Calculated properties

[rev-vdW-DF2] atomic H adsorbed on Rh(111) precovered with 4.0 CH3C per nm², 1.01 nm² cell: shortest H-Rh distance (adsorbate H, surface Rh) = 1.84 angstrom